otherwise hydrogen-covered silicon (001)-(2×1) surface with SB steps in the rebonded configuration, reaction Br* + H* → HBr(g) (recombinative desorption) at two neighbouring rebonded atoms at a step's foot (Si-Br and Ge-H), 4.73 nm² supercell; r²SCAN+rVV10 (remark: not checked against measurements); energy of reaction to the separated products: 2.92 eV
the reaction SiCl3OH* → SiCl2OH* + Cl* on Si-terminated Mo3Si(110) precovered with 11.8 O per nm², 1.35 nm² cell; rev-vdW-DF2 (remark: not checked against measurements; the surface itself rearranges; it may split as it lands; the layer rearranges into a lower form than its reference; the layer has a lower arrangement that the search missed); reaction energy for separately adsorbed reactants and products: 0.11 eV
decomposition of adsorbed SiBr2(CH3)2 to adsorbed SiBr2CH3 and adsorbed CH3 on the W(110) surface; optB88-vdW//rev-vdW-DF2 (remark: not checked against measurements); reaction energy for separately adsorbed reactants and products: -1.44 eV
loss of CH2CHCH2 from Al(CH3CH(CH2)CH3)(CH2CHCH2)* to give Al(CH3CH(CH2)CH3)* and CH2CHCH2* on the Al-terminated (100) surface of NiAl; r²SCAN+rVV10//rev-vdW-DF2 (remark: this method puts whole depositions too far uphill); reaction energy for separately adsorbed reactants and products: -0.75 eV
α-cristobalite SiO2(101) with 4.9 Q3 silanols (single Si-OH) per nm², reaction O-Ta(NMe2)4* + O → O-Ta(NMe2)3(NMeCH2)* + OH (hydrogen abstraction by a radical; following O-H* + Ta(NMe2)5 → O-Ta(NMe2)4* + HNMe2; the grafted Ta is bonded to one O of the surface), 1.63 nm² supercell; RPBE//r²SCAN+rVV10 (remark: not checked against measurements); reaction energy at the most stable site found, from separated reactants to separated products: -0.78 eV
decomposition of SiH3CH3* to CH3* + SiH3* on t-MoSi2(112) with Si termination and a precoverage of 16.9 F/nm², supercell area of 1.24 nm²; optB88-vdW//rev-vdW-DF2 (remark: not checked against measurements; the surface itself rearranges; the layer rearranges into a higher form than its reference, and a lower one may exist; the layer has a lower arrangement that the search missed; may include a further rebuilding of the surface); reaction energy for separately adsorbed reactants and products: 0.91 eV
Y2Si2O7 in non-crystalline form, reaction Y-O + NH3 → Y-NH2 + H-O of one molecule with one Y-O bond, one representative scissile bond (2.3 Å), attacked Y centre bound to 7 O, leaving-group O bound to 4 Y at 98°, 105° and 125° to the scissile bond; rev-vdW-DF2 on r²SCAN+rVV10 geometries (remark: the same calculation in r2SCAN+rVV10 missed its lab check on reaction energies; a learned potential made the glass; other bonds change too; the search is unsure in glasses with a metal; the attacked bond doesn't fully break); reaction energy relative to the gas-phase molecule and the pristine glass (negative = exothermic): 1.05 eV
ZrCl2* → ZrCl* + Cl* on the Al-terminated D0₂₃ ZrAl3(110) surface; optB88-vdW//rev-vdW-DF2 (remark: this method puts whole depositions too far uphill); reaction energy for separately adsorbed reactants and products: 0.10 eV
CH3C(CH)O* + O* → CH3C(C)O* + OH* step on the (111) surface of Pt; RPBE//rev-vdW-DF2 (remark: not checked against measurements); reaction energy for separately adsorbed reactants and products: -0.35 eV
amorphous Hf2Si2O5N2, reaction Si-N + HBr → Si-Br + H-N of one molecule with one Si-N bond, at one 1.69 Å bond picked for a low transition state, with the attacked Si bonded to 3 O and 1 N, and the leaving N to 1 Si and 3 Hf at angles of 95°, 97° and 138° to the bond; rev-vdW-DF2 on r²SCAN+rVV10 geometries (remark: the same calculation in r2SCAN+rVV10 missed its lab check on reaction energies; a learned potential made the glass; the search is unsure in glasses with a metal; the molecule splits at another bond first; the attacked bond doesn't fully break); reaction energy relative to the gas-phase molecule and the pristine glass (negative = exothermic): 0.15 eV
the reaction Ir(cyclo[CH2CH2CHCHCH2CHCHCH])* → Ir* + cyclo[CH2CH2CHCHCH2CHCHCH]* on Ir(100); RPBE//rev-vdW-DF2 (remark: this method puts whole depositions too far uphill); reaction energy for separately adsorbed reactants and products: 0.48 eV
hydrogenated amorphous silicon carbide (SiC:H) with 42% H (modelled as Si40C44H60), reaction Si-Si + CH3OH → Si-OCH3 + H-Si of one molecule with one Si-Si bond, at one 2.4 Å bond picked for a low transition state and for a low product, with the attacked Si bonded to 3 C and 1 Si, and the leaving Si to 3 C and 1 Si at angles of 96°, 101° and 118° to the bond; PBE0-D3(BJ) on r²SCAN+rVV10 geometries (remark: the same calculation in r2SCAN+rVV10 missed its lab check on reaction energies; the glass is a bond-switching model); reaction energy relative to the gas-phase molecule and the pristine glass (negative = exothermic): -0.43 eV
CH3CH2OH* → CH3CH2O* + H* on Mo(110) already carrying 1.7 × 10¹⁴ C6H6/cm², supercell area of 1.75 nm²; optB88-vdW//rev-vdW-DF2 (remark: not checked against measurements); reaction energy for separately adsorbed reactants and products: -1.68 eV
hydrogenated amorphous carbon (a-C:H) with 36% H (modelled as C96H54), reaction C=C + NH3 → C(NH2)-CH of one molecule with one C=C bond, at one 1.36 Å bond picked for a low transition state, with the attacked C bonded to 3 C, and the double bond's other C to 3 C at angles of 117° and 124° to the bond; PBE0-D3(BJ) on r²SCAN+rVV10 geometries (remark: the same calculation in r2SCAN+rVV10 missed its lab check on reaction energies; the glass is a bond-switching model); reaction energy relative to the gas-phase molecule and the pristine glass (negative = exothermic): -0.39 eV
WO3 in non-crystalline form, reaction W-O + H2O → W-OH + H-O of one molecule with one W-O bond, single site chosen for a low-energy product: bond length 1.84 Å, W under attack with 4 O neighbors, departing O with 2 W neighbors and a bond angle of 122°; rev-vdW-DF2 on r²SCAN+rVV10 geometries (remark: the same calculation in r2SCAN+rVV10 missed its lab check on reaction energies; a learned potential made the glass; its cells are open ones, with large voids; the search is unsure in glasses with a metal); reaction energy relative to the gas-phase molecule and the pristine glass (negative = exothermic): -1.23 eV
GeS2 in non-crystalline form, reaction S-S + HCl → S-Cl + H-S of one molecule with one S-S bond, at one 2.06 Å bond picked for a low transition state, with the attacked S bonded to 1 S and 1 Ge, and the leaving S to 2 S at an angle of 107° to the bond; r²SCAN+rVV10 (remark: this method missed its lab check on reaction energies; a learned potential made the glass); reaction energy relative to the gas-phase molecule and the pristine glass (negative = exothermic): 0.95 eV